Simulation summary

With GGA-PBEsol, we obtain for ordered Sc<sub>0.25</sub>In<sub>0.25</sub>Ga<sub>0.5</sub>BN<sub>2</sub> [C2, No. 5] an energy of mixing from InGaB2N4 and ScGaB2N4 in the I-4 structure of 5.030 meV/atom.